Computed values

an adatom of Ni on free-standing monolayer WS2 (2H) under 4% biaxial tension / HSE06 hybrid DFT (remark: such sites, shapes and spins missed their lab check) / out-of-plane height of Ni above the monolayer's outer atomic plane in the 0 charge state: 0.93 Å / Bader partial charge on the Ni atom, cell charge 0: 0.29 e